Compound & Space group & System & Method & Result \\
\hline
Ge$_2$N$_2$O & Cmc2$_1$ & -1.2% biaxial strain in the (100) plane & PBE & longest O–neighbour distance in the first coordination sphere 1.793 Å; strain perpendicular to the (100) plane 0.503 % \\
iron gallium oxide Fe$_2$GaO$_4$ & Imma & +2.4% biaxial strain in the (001) plane & PBE & longest O–neighbour distance in the first coordination sphere 2.104 Å; strain perpendicular to the (001) plane -2.841 % \\
Sr$_2$Ti$_2$O$_3$Se$_3$ & Cmmm & at 1.5 GPa & PBE & longest O–neighbour distance in the first coordination sphere 1.947 Å; (V − V$_0$)/V$_0$ -1.630 % \\
lead palladium oxide PbPdO$_2$ & Imma & +0.75% uniaxial strain along [001] & PBE & longest O–neighbour distance in the first coordination sphere 2.061 Å; average lateral strain -0.240 % \\